First-principles data

PBEsol (partly with r2SCAN force constants) + T-matrix and Boltzmann transport predicts that C_Al in corundum (Al2O3) (neutral, off-center C, 1 unpaired electron, defect concentration 1×10²⁰ cm⁻³) (remark: the same calculation in r2SCAN missed its lab check; leaves out scattering by the defect's spin or reorientation) has a mode-averaged phonon-defect scattering rate at ν = 2 THz of 0.54 ns⁻¹, a mode-averaged phonon-defect scattering rate at ν = 3 THz of 2.8 ns⁻¹, a mode-averaged phonon-defect scattering rate at ν = 4 THz of 10 ns⁻¹, a mode-averaged phonon-defect scattering rate at ν = 6 THz of 93 ns⁻¹, a mode-averaged phonon-defect scattering rate at ν = 8 THz of 140 ns⁻¹ and a mode-averaged phonon-defect scattering rate at ν = 12 THz of 180 ns⁻¹. DFT (r2SCAN) gives H on an interstitial site at the (011) twin boundary in C54-structured TiSi2 (area per solute 1.13 nm², axis convention a < b < c) (remark: not checked against measurements) an effect of solute on work of separation, per solute atom, Rice-Wang (positive = cohesion-enhancing, negative = embrittling), ground-state solute site on either fracture surface of -0.64 eV, a work of separation with solute minus that without, per area (solute at the most stable site of either fracture surface) of -0.09 J/m² and an energy to transfer the solute from an interstitial site in bulk TiSi2 to its most stable site on either fracture surface of -1.09 eV. LAK on r2SCAN geometries gives an O atom (bonded to 4 In; 2.67 Å from the defect) at an O vacancy (charge +2; the missing O was bonded to 2 In and 2 Zn; nearest metals Zn at 1.9 Å, In at 2.2 Å, In at 2.3 Å, Zn at 2.5 Å and In at 3.6 Å) in amorphous In-Ga-Zn oxide (In:Ga:Zn = 3:1:2) (remark: such values missed their lab check; a learned potential made the glass) a ¹⁷O C_Q of -2.19 MHz. PBEsol on r2SCAN+rVV10 geometries gives the Ruddlesden-Popper phase Sr3Hf2O7 (-2% biaxially strained (001) film, C2/c structure, axes as in the high-symmetry RP parent cell, a ≤ b) (remark: not checked against measurements) a site-averaged aa component of the O Born effective charge tensor of -2.64 e, a site-averaged b-axis Born effective charge of oxygen of -2.64 e and an average Born effective charge of O along the c axis of -2.65 e.